| Crystal | Space group | Method | Result |
|---|---|---|---|
| ReSTe | P-6m2, No. 187 | PBE+D3(BJ) | net spin moment 0.07 μB/atom |
| Ba2CuS3 | P-6, No. 174 | PBE | mean density of states in a window of roughly ±0.2 eV centred on E_F 0.668 states/eV per atom; spin polarization ratio near the Fermi energy -40.25 %; max. atomic spin moment m_s 0.327 μ_B |